DFT results

compound	space group	functional	remark	result
Fr2HgI4	P21/m, no. 11	r²SCAN+rVV10	-	calculated minimum direct band gap 2.20 eV; calculated band-gap energy (incl. SOC) 2.00 eV; calculated Eg^dir (with SOC) 2.00 eV
Na3Nd3ZrSe8	R-3m, no. 166	DFT-HSE06	4f levels left out	calculated minimum direct band gap 2.12 eV
CsHfON	Pca21, no. 29	DFT-r2SCAN	-	calculated minimum direct band gap 3.70 eV; calculated band-gap energy (incl. SOC) 3.60 eV
RbNa2AsO4	I-42m, no. 121	DFT-HSE06	-	calculated minimum direct band gap 5.55 eV; calculated band-gap energy (incl. SOC) 5.46 eV
NiCo3F8	P1, no. 1	DFT-HSE06	-	calculated minimum direct band gap 4.90 eV
CsLiHfSe3	P21/m	DFT-HSE06	-	calculated minimum direct band gap 1.92 eV; calculated band-gap energy (incl. SOC) 1.79 eV; calculated Eg^dir (with SOC) 1.79 eV
RaBe2H6	C2/c, no. 15	DFT-HSE06	-	calculated minimum direct band gap 3.48 eV; calculated band-gap energy (incl. SOC) 3.48 eV; calculated Eg^dir (with SOC) 3.48 eV
Ba2EuReO6	I4/m	DFT-HSE06	-	calculated minimum direct band gap 0.42 eV
PdZrF6	R-3	GW (G0W0@r²SCAN)	-	calculated minimum direct band gap 5.52 eV; quasi-particle pole strength at the valence band top 0.76; quasi-particle pole strength at the conduction band bottom 0.74
Cs2YPuSe4	P2/m	DFT-HSE06	-	calculated minimum direct band gap 1.86 eV
Fr2In2As2O	C2/m, no. 12	r²SCAN+rVV10	-	calculated minimum direct band gap 1.17 eV; calculated band-gap energy (incl. SOC) 1.07 eV; calculated Eg^dir (with SOC) 1.07 eV
Zr2Ni2InSb	Pm	DFT-HSE06	-	calculated minimum direct band gap 0.35 eV; calculated band-gap energy (incl. SOC) 0.35 eV; calculated Eg^dir (with SOC) 0.35 eV